Relaxed structures from a DFT study of interstitial Li at the threading mixed (a+c) dislocation in AlN (P63mc)

They can include metastable forms and reference structures, such as a clean host or a free molecule. Learned potentials proposed many of the starting structures, and made any amorphous part.

The defect in the dipole's cell (Al336LiN336, charge +1), relaxed in r2SCAN:
673
Lattice="18.421 -18.8895 1.8583 18.7425 18.8895 -2.6399 0 0 9.9566" pbc="T T T"
N 22.886 11.66 -1.553
N 16.694 11.754 -1.472
Al 27.477 7.245 -1.417
N 19.822 11.702 -1.43
N 15.324 14.527 -1.352
Al 25.929 9.861 -1.278
N 21.555 14.379 -1.284
Al 13.487 9.947 -1.159
N 18.475 14.423 -1.246
Al 24.426 7.214 -1.085
Al 26.059 4.588 -1.044
Al 15.108 7.204 -1.004
Al 22.867 9.876 -1.006
Al 24.454 12.524 -1.027
N 20.395 17.1 -0.971
Al 18.256 7.216 -0.888
Al 21.362 7.203 -0.913
Al 16.647 9.923 -0.946
Al 19.78 9.897 -0.896
Al 15.127 12.661 -0.935
N 17.317 17.166 -0.948
Al 27.901 2.06 -0.753
Al 16.836 4.514 -0.8
Al 19.958 4.518 -0.769
Al 23.034 4.52 -0.84
Al 18.296 12.6 -0.794
Al 21.401 12.572 -0.827
Al 24.857 1.849 -0.662
Al 34.534 1.018 -0.613
Al 31.435 1.233 -0.623
Al 18.686 1.817 -0.577
Al 21.775 1.818 -0.597
Al 17.003 15.343 -0.581
Al 20.079 15.286 -0.573
Al 23.587 -0.879 -0.372
Al 26.657 -0.811 -0.369
Al 29.493 -0.36 -0.408
N 31.87 4.676 -0.323
Al 18.927 18.02 -0.261
Al 25.41 -3.569 -0.095
Al 9.445 0.449 -0.073
Al 33.413 3.711 -0.087
N 7.1 4.413 -0.015
Al 28.523 -3.519 0.137
Al 6.558 0.777 0.055
Al 3.506 0.87 0.066
Al 27.161 -6.264 0.18
Al 13.178 -3.684 0.229
N 28.961 4.666 0.31
N 8.837 7.097 0.301
Al 5.436 3.538 0.389
Al 30.31 -6.111 0.509
N 10.378 4.268 0.477
N 27.427 7.26 0.463
N 10.405 9.915 0.451
N 8.713 -4.667 0.624
Al 8.625 3.43 0.601
N 11.967 7.116 0.649
N 25.889 9.886 0.607
Al 11.763 -6.372 0.701
Al 30.532 3.922 0.691
Al 7.197 6.204 0.7
N 7.165 -7.273 0.783
N 26.048 4.564 0.836
N 24.407 7.214 0.802
N 13.517 9.952 0.757
Al 29.005 6.421 0.874
N 15.125 7.195 0.909
N 22.843 9.892 0.886
N 24.404 12.563 0.86
Al 10.25 -9.017 0.967
Al 10.268 -3.874 0.988
N 32.689 -1.523 0.973
N 13.682 4.41 0.961
Al 10.365 6.12 1.039
N 18.267 7.211 1.016
N 21.362 7.202 0.982
Al 27.463 9.017 1.032
N 16.659 9.93 0.962
N 19.773 9.908 1.004
N 15.156 12.689 0.975
N 27.974 1.966 1.132
N 16.858 4.495 1.108
N 19.977 4.505 1.131
N 23.047 4.506 1.052
N 18.28 12.627 1.109
N 21.365 12.6 1.069
Al 8.739 -6.413 1.194
N 5.816 -4.574 1.16
N 24.894 1.821 1.238
Al 11.936 8.969 1.189
Al 32.475 -3.306 1.286
N 34.534 1.056 1.288
N 31.473 1.366 1.264
N 12.507 1.608 1.327
N 15.613 1.76 1.313
N 18.711 1.799 1.325
N 21.804 1.799 1.304
Al 25.973 6.353 1.305
Al 13.52 11.784 1.344
N 20.015 15.324 1.327
N 16.918 15.366 1.321
N 29.555 -0.486 1.432
Al 27.61 3.754 1.391
Al 13.557 6.255 1.414
Al 24.401 8.989 1.365
N 7.795 -1.97 1.494
N 20.531 -0.91 1.536
N 23.616 -0.902 1.527
N 26.682 -0.84 1.522
Al 12.166 3.435 1.539
Al 22.923 6.306 1.543
Al 15.074 9.022 1.455
Al 22.904 11.655 1.536
N 4.727 -1.836 1.603
N 11.323 -1.335 1.63
N 14.357 -0.998 1.632
N 17.444 -0.921 1.569
Al 24.613 3.631 1.646
Al 16.714 6.313 1.595
Al 19.836 6.311 1.633
Al 18.217 9.013 1.58
Al 21.326 8.991 1.551
Al 16.691 11.725 1.596
Al 19.824 11.687 1.649
N 18.865 18.058 1.635
N 22.328 -14.386 1.713
N 19.212 -14.334 1.73
Al 7.38 -3.75 1.721
N 22.343 -3.619 1.74
Al 34.323 -0.755 1.665
Al 15.326 3.58 1.716
N 19.244 -3.616 1.756
N 25.472 -3.59 1.813
Al 31.315 -0.472 1.82
N 9.418 0.481 1.79
Al 18.453 3.611 1.776
Al 21.55 3.609 1.755
N 33.384 3.786 1.782
Al 15.299 14.443 1.753
Al 18.452 14.391 1.837
Al 21.542 14.356 1.801
N 16.151 -14.272 1.889
N 20.933 -11.685 1.873
N 24.081 -11.737 1.931
N 22.548 -9.02 1.935
N 20.937 -6.318 1.877
N 24.062 -6.32 1.918
N 16.174 -3.637 1.862
N 6.565 0.817 1.944
Al 23.387 0.917 1.946
Al 26.505 1.001 1.892
Al 18.861 -17.971 1.956
N 17.833 -11.645 1.971
N 19.427 -8.992 1.958
N 17.84 -6.311 1.959
Al 4.392 -3.644 1.977
N 28.657 -3.471 2.029
Al 14.133 0.831 2.008
N 3.521 0.898 1.963
Al 17.204 0.895 1.991
Al 20.29 0.904 1.978
Al 29.653 1.535 2
N 16.338 -8.982 2.126
N 25.692 -9.029 2.056
N 27.21 -6.259 2.092
N 13.152 -3.762 2.096
Al 33.066 2.007 2.059
Al 17.308 17.124 2.136
Al 20.374 17.074 2.107
Al 20.739 -15.291 2.217
N 14.763 -11.61 2.239
N 14.776 -6.344 2.18
Al 19.021 -1.804 2.21
Al 22.106 -1.8 2.19
Al 25.2 -1.76 2.21
Al 28.302 -1.62 2.231
Al 11.178 0.519 2.175
Al 17.673 -15.244 2.302
Al 15.951 -1.826 2.281
Al 9.491 -1.492 2.332
Al 6.348 -1.019 2.277
Al 3.252 -0.922 2.338
N 5.456 3.573 2.296
Al 22.475 -12.616 2.425
N 13.263 -8.974 2.44
N 30.403 -6.11 2.448
Al 20.811 -4.508 2.38
Al 23.927 -4.499 2.407
Al 12.904 -1.971 2.391
Al 19.375 -12.575 2.452
Al 20.981 -9.901 2.512
Al 19.402 -7.2 2.524
Al 22.502 -7.213 2.496
Al 17.739 -4.508 2.452
N 8.641 3.436 2.492
N 30.39 3.668 2.458
Al 16.317 -12.532 2.639
Al 17.898 -9.877 2.616
Al 24.102 -9.932 2.556
Al 25.639 -7.2 2.6
N 11.712 -6.343 2.58
Al 14.718 -4.553 2.649
Al 27.1 -4.419 2.566
Al 8.199 1.591 2.649
N 7.223 6.222 2.609
N 11.722 -11.596 2.656
Al 27.242 -9.952 2.746
Al 16.341 -7.203 2.688
Al 5.12 1.744 2.658
Al 2.046 1.808 2.666
N 10.2 -8.995 2.848
Al 28.79 -7.123 2.842
N 10.141 -3.661 2.76
Al 31.945 4.589 2.792
N 28.953 6.36 2.754
Al 14.836 -9.854 2.872
N 27.418 8.983 2.915
Al 13.292 -12.477 3.025
Al 13.293 -7.207 3.003
Al 7.103 4.372 3.048
N 10.419 6.121 2.962
N 8.683 -6.362 3.073
Al 11.701 -4.553 3.095
Al 30.425 -4.298 3.081
N 32.207 -3.408 3.078
N 11.972 8.956 3.106
N 25.925 6.312 3.191
Al 11.784 -9.849 3.255
N 27.518 3.663 3.257
N 13.586 6.24 3.325
N 24.365 8.969 3.254
N 13.55 11.783 3.258
Al 10.259 -7.245 3.441
N 12.145 3.446 3.43
Al 29.072 4.623 3.431
N 22.885 6.28 3.438
Al 8.805 7.079 3.36
N 15.093 9.018 3.366
N 21.307 8.985 3.447
N 22.885 11.66 3.425
N 34.248 -0.748 3.544
N 24.552 3.587 3.538
N 16.711 6.3 3.5
N 19.813 6.294 3.534
N 18.215 9.014 3.484
Al 10.371 9.891 3.508
N 16.699 11.748 3.506
N 19.822 11.702 3.549
N 7.278 -3.664 3.587
N 15.304 3.559 3.622
Al 10.421 4.29 3.561
Al 27.477 7.241 3.562
Al 8.832 -4.625 3.741
N 31.311 -0.527 3.684
N 18.421 3.586 3.679
N 21.505 3.577 3.654
Al 11.948 7.117 3.709
Al 25.93 9.86 3.701
N 18.46 14.425 3.74
N 21.55 14.38 3.696
N 15.302 14.506 3.652
N 23.34 0.877 3.848
N 26.454 0.948 3.798
Al 13.496 9.932 3.819
N 18.87 -17.941 3.857
Al 7.213 -7.254 3.88
N 4.319 -3.597 3.869
N 14.106 0.796 3.903
N 17.169 0.862 3.89
N 20.249 0.871 3.879
N 29.585 1.369 3.885
N 33.04 2.053 3.941
Al 26.061 4.582 3.935
Al 24.427 7.212 3.894
Al 32.663 -1.628 4.045
Al 13.658 4.449 4.022
Al 15.111 7.2 3.975
Al 16.65 9.919 4.033
Al 22.868 9.876 3.972
Al 24.454 12.524 3.951
N 20.392 17.1 4.008
N 17.316 17.156 4.034
N 20.751 -15.265 4.119
N 18.983 -1.838 4.109
N 22.072 -1.833 4.091
N 25.174 -1.799 4.113
N 28.271 -1.68 4.129
N 11.158 0.55 4.05
Al 23.034 4.52 4.138
Al 18.257 7.214 4.091
Al 21.363 7.203 4.065
Al 19.781 9.897 4.083
Al 15.131 12.646 4.053
N 17.671 -15.214 4.197
N 15.911 -1.866 4.177
N 9.432 -1.386 4.234
N 6.286 -0.964 4.18
N 3.19 -0.876 4.237
Al 27.902 2.034 4.241
Al 16.837 4.513 4.179
Al 19.958 4.518 4.209
Al 18.294 12.601 4.185
Al 21.4 12.572 4.152
N 19.371 -12.556 4.348
N 22.485 -12.593 4.328
Al 5.83 -4.597 4.258
N 17.698 -4.537 4.346
N 20.785 -4.53 4.279
N 23.916 -4.521 4.313
N 12.884 -2.026 4.27
Al 24.857 1.848 4.313
N 20.975 -9.893 4.411
N 19.378 -7.209 4.42
N 22.495 -7.219 4.399
Al 34.519 1.004 4.361
Al 31.446 1.23 4.389
Al 12.507 1.672 4.397
Al 15.595 1.79 4.387
Al 18.686 1.817 4.401
Al 21.775 1.817 4.38
Al 16.956 15.337 4.399
Al 20.067 15.287 4.406
N 16.296 -12.51 4.525
N 17.875 -9.871 4.508
N 24.112 -9.927 4.463
N 25.651 -7.211 4.512
N 14.657 -4.589 4.533
N 27.104 -4.449 4.476
Al 29.584 -0.476 4.506
N 8.146 1.655 4.54
Al 17.402 -17.019 4.591
N 16.298 -7.219 4.577
Al 7.743 -2.044 4.594
Al 17.427 -0.897 4.646
Al 20.507 -0.892 4.613
Al 23.59 -0.88 4.606
Al 26.664 -0.804 4.614
N 1.994 1.848 4.564
N 5.075 1.79 4.556
N 27.268 -9.964 4.661
Al 4.699 -1.868 4.681
Al 11.295 -1.215 4.726
Al 14.343 -0.956 4.709
N 31.859 4.673 4.656
Al 18.92 18.016 4.716
Al 19.252 -14.363 4.814
Al 22.351 -14.415 4.787
N 14.793 -9.867 4.759
N 28.818 -7.155 4.757
Al 19.229 -3.599 4.834
Al 22.32 -3.601 4.813
N 13.237 -12.518 4.904
N 13.235 -7.237 4.887
Al 16.173 -3.61 4.947
Al 25.442 -3.567 4.877
Al 9.445 0.449 4.906
Al 33.412 3.715 4.891
Al 16.213 -14.302 4.982
Al 24.075 -11.75 4.999
Al 20.947 -11.696 4.952
Al 19.438 -8.989 5.039
Al 22.541 -9.018 5.009
Al 17.845 -6.297 5.043
Al 20.928 -6.305 4.955
Al 24.042 -6.309 4.99
N 11.617 -4.634 4.963
N 30.36 -4.311 4.974
Al 6.558 0.777 5.033
Al 3.505 0.869 5.044
N 7.098 4.41 4.963
Al 17.868 -11.656 5.058
N 11.736 -9.879 5.137
Al 25.67 -9.034 5.122
Al 28.627 -3.464 5.093
Al 16.365 -8.98 5.215
Al 27.181 -6.258 5.16
Al 13.178 -3.685 5.207
Al 14.814 -11.634 5.332
N 10.2 -7.279 5.321
Al 14.797 -6.322 5.274
N 28.951 4.666 5.291
N 8.833 7.089 5.277
Al 5.435 3.537 5.367
N 27.424 7.261 5.441
N 10.393 9.886 5.424
Al 13.306 -8.984 5.535
Al 30.343 -6.184 5.479
N 10.377 4.265 5.455
N 8.713 -4.667 5.602
Al 8.624 3.429 5.579
N 11.966 7.108 5.627
N 25.887 9.887 5.585
Al 11.763 -6.372 5.679
Al 30.521 3.928 5.682
Al 7.194 6.2 5.678
N 13.518 9.933 5.738
Al 11.78 -11.623 5.755
N 7.165 -7.274 5.761
N 26.046 4.562 5.814
N 24.406 7.214 5.78
N 24.402 12.564 5.839
Al 10.25 -9.018 5.946
N 32.656 -1.589 5.944
N 13.682 4.407 5.94
Al 29.001 6.423 5.854
N 15.127 7.191 5.888
N 16.657 9.93 5.941
N 22.842 9.892 5.864
Al 10.268 -3.874 5.967
N 23.045 4.506 6.031
Al 10.363 6.115 6.018
N 18.267 7.211 5.995
N 21.361 7.202 5.961
Al 27.461 9.018 6.011
N 19.772 9.909 5.982
N 21.362 12.6 6.048
N 15.135 12.675 5.961
N 5.814 -4.574 6.138
Al 32.232 -3.41 6.112
N 27.955 1.957 6.122
N 16.858 4.494 6.087
N 19.977 4.505 6.11
N 18.273 12.626 6.088
Al 8.738 -6.414 6.172
N 24.887 1.819 6.215
Al 11.932 8.957 6.168
N 34.529 1.041 6.259
N 31.482 1.321 6.282
N 12.506 1.607 6.305
N 15.613 1.76 6.291
N 18.71 1.798 6.304
N 21.801 1.799 6.282
Al 25.972 6.352 6.282
Al 24.4 8.989 6.344
Al 13.506 11.757 6.334
N 20.005 15.324 6.306
N 16.883 15.37 6.301
N 29.566 -0.528 6.381
Al 27.607 3.75 6.371
Al 13.557 6.252 6.393
Al 15.074 9.016 6.435
N 17.346 -16.985 6.484
N 7.794 -1.97 6.473
N 17.444 -0.921 6.547
N 20.529 -0.91 6.514
N 23.611 -0.902 6.506
N 26.674 -0.841 6.511
Al 12.165 3.434 6.517
Al 22.922 6.306 6.521
Al 21.325 8.991 6.529
Al 22.902 11.655 6.514
N 4.726 -1.836 6.582
N 11.323 -1.335 6.608
N 14.357 -0.999 6.611
Al 34.289 -0.786 6.596
Al 24.611 3.631 6.624
Al 16.714 6.312 6.574
Al 19.836 6.311 6.612
Al 18.216 9.014 6.558
Al 16.682 11.728 6.576
Al 19.82 11.689 6.627
N 18.869 18.059 6.613
N 22.326 -14.387 6.691
N 19.21 -14.335 6.709
Al 7.378 -3.75 6.7
N 19.243 -3.616 6.733
N 22.34 -3.619 6.716
Al 15.325 3.579 6.694
Al 21.549 3.609 6.733
Al 15.214 14.464 6.676
N 16.174 -3.637 6.84
N 25.465 -3.593 6.783
Al 31.323 -0.528 6.792
N 9.417 0.481 6.768
Al 18.453 3.611 6.754
N 33.386 3.782 6.76
Al 18.431 14.393 6.805
Al 21.535 14.357 6.778
Al 18.857 -17.972 6.936
N 16.15 -14.269 6.868
N 20.932 -11.686 6.851
N 24.079 -11.739 6.908
N 17.832 -11.645 6.949
N 19.427 -8.992 6.936
N 22.546 -9.021 6.913
N 17.84 -6.311 6.938
N 20.936 -6.318 6.855
N 24.059 -6.322 6.896
N 6.565 0.817 6.922
N 3.52 0.897 6.942
Al 23.382 0.917 6.925
Al 26.49 0.998 6.876
Al 29.625 1.438 6.92
N 25.689 -9.034 7.032
Al 4.389 -3.644 6.956
N 28.643 -3.486 6.999
Al 14.133 0.831 6.986
Al 17.203 0.895 6.969
Al 20.289 0.904 6.956
Al 33.073 1.998 7.032
N 16.337 -8.983 7.104
N 27.206 -6.272 7.071
N 13.152 -3.762 7.074
Al 17.315 17.125 7.102
Al 20.375 17.073 7.084
Al 20.738 -15.292 7.196
N 14.761 -11.611 7.217
N 14.775 -6.344 7.158
Al 19.02 -1.804 7.188
Al 22.102 -1.801 7.167
Al 25.19 -1.765 7.184
Al 28.29 -1.621 7.194
Al 11.178 0.518 7.153
Al 17.669 -15.246 7.281
Al 15.951 -1.827 7.259
Al 9.49 -1.493 7.31
Al 6.347 -1.019 7.256
Al 3.25 -0.923 7.316
N 5.456 3.572 7.274
Al 19.374 -12.576 7.431
Al 22.474 -12.617 7.404
N 13.262 -8.974 7.419
N 30.374 -6.247 7.386
Al 17.738 -4.508 7.43
Al 20.809 -4.508 7.357
Al 23.919 -4.501 7.382
Al 12.903 -1.971 7.37
N 30.402 3.694 7.444
Al 20.98 -9.902 7.49
Al 24.099 -9.935 7.534
Al 19.401 -7.2 7.502
Al 22.499 -7.214 7.474
Al 27.07 -4.427 7.525
N 8.64 3.436 7.47
Al 16.316 -12.531 7.618
N 11.719 -11.596 7.634
Al 17.897 -9.877 7.595
Al 25.631 -7.207 7.577
N 11.711 -6.343 7.558
Al 14.718 -4.553 7.627
Al 8.199 1.591 7.628
Al 5.12 1.743 7.636
Al 2.044 1.806 7.643
N 7.222 6.221 7.588
Al 27.234 -9.967 7.725
Al 16.341 -7.204 7.667
N 10.141 -3.661 7.739
N 28.953 6.369 7.732
N 10.199 -8.995 7.827
Al 28.763 -7.176 7.83
Al 31.954 4.599 7.769
Al 14.835 -9.854 7.85
Al 30.265 -4.466 7.887
N 10.418 6.122 7.94
N 27.418 8.986 7.894
Al 13.29 -12.477 8.003
Al 13.292 -7.207 7.981
N 32.071 -3.464 7.975
Al 7.103 4.372 8.026
N 8.682 -6.362 8.051
Al 11.701 -4.553 8.073
N 11.968 8.959 8.085
Al 11.783 -9.849 8.234
N 27.518 3.678 8.234
N 25.923 6.316 8.169
N 24.364 8.971 8.232
N 13.522 11.812 8.25
N 13.584 6.242 8.303
Al 8.805 7.079 8.34
N 15.087 9.026 8.346
Al 10.258 -7.245 8.42
N 12.145 3.447 8.409
Al 29.079 4.632 8.404
N 22.885 6.28 8.416
N 21.306 8.985 8.425
N 34.277 -0.72 8.495
N 24.553 3.588 8.516
Al 10.421 4.291 8.54
N 16.709 6.302 8.479
N 19.812 6.295 8.512
N 18.213 9.017 8.462
Al 10.368 9.896 8.493
N 7.276 -3.664 8.566
N 15.304 3.56 8.601
N 21.505 3.577 8.632
Al 8.831 -4.625 8.72
N 31.265 -0.601 8.701
N 18.42 3.587 8.658
Al 11.947 7.12 8.688
N 18.869 -17.945 8.835
N 4.316 -3.597 8.848
N 23.341 0.878 8.827
N 26.459 0.95 8.781
N 29.576 1.378 8.817
Al 7.212 -7.253 8.859
N 14.106 0.797 8.882
N 17.169 0.862 8.869
N 20.249 0.871 8.858
N 33.043 2.038 8.913
Li 30.553 -2.486 9
Al 32.751 -1.551 9.041
N 11.158 0.55 9.028
Al 13.658 4.45 9
N 20.751 -15.266 9.098
N 18.981 -1.837 9.088
N 22.07 -1.833 9.069
N 25.17 -1.803 9.086
N 28.306 -1.679 9.105
N 17.671 -15.219 9.174
Al 5.828 -4.596 9.236
N 12.884 -2.026 9.248
N 15.91 -1.865 9.156
N 9.432 -1.386 9.212
N 6.286 -0.964 9.158
N 3.19 -0.876 9.215
N 19.37 -12.558 9.326
N 22.484 -12.595 9.306
N 17.696 -4.536 9.324
N 20.778 -4.531 9.257
N 23.896 -4.523 9.289
N 20.974 -9.895 9.39
N 24.11 -9.929 9.441
N 19.376 -7.209 9.398
N 22.49 -7.222 9.377
N 27.032 -4.461 9.438
Al 12.507 1.673 9.375
Al 15.595 1.79 9.365
N 16.297 -12.511 9.504
N 17.875 -9.872 9.487
N 25.639 -7.219 9.489
N 14.656 -4.589 9.511
N 8.147 1.655 9.518
N 1.996 1.849 9.541
N 5.076 1.791 9.534
Al 17.396 -17.028 9.562
N 27.265 -9.966 9.642
N 16.298 -7.218 9.556
Al 7.743 -2.044 9.572
Al 17.426 -0.897 9.625
Al 20.506 -0.891 9.592
N 14.795 -9.864 9.737
N 28.801 -7.16 9.747
Al 4.699 -1.868 9.659
Al 11.295 -1.214 9.704
Al 14.343 -0.955 9.687
Al 19.251 -14.366 9.791
Al 22.35 -14.415 9.765
N 30.154 -4.34 9.757
Al 19.226 -3.598 9.813
Al 22.31 -3.601 9.793
N 13.243 -12.509 9.881
Al 20.947 -11.697 9.93
N 13.236 -7.236 9.865
Al 20.926 -6.306 9.933
N 11.617 -4.633 9.941
Al 16.172 -3.61 9.925
Al 16.215 -14.305 9.959
Al 24.074 -11.752 9.978
Al 17.869 -11.656 10.036
Al 19.438 -8.989 10.018
Al 22.54 -9.019 9.988
Al 17.845 -6.297 10.021
Al 24.035 -6.311 9.969
N 11.737 -9.876 10.115
Al 25.667 -9.037 10.101
Al 16.366 -8.979 10.193
Al 14.818 -11.631 10.31
N 10.2 -7.278 10.299
Al 14.797 -6.321 10.252
Al 13.307 -8.983 10.513
Al 11.782 -11.62 10.732
N 17.352 -16.981 11.46
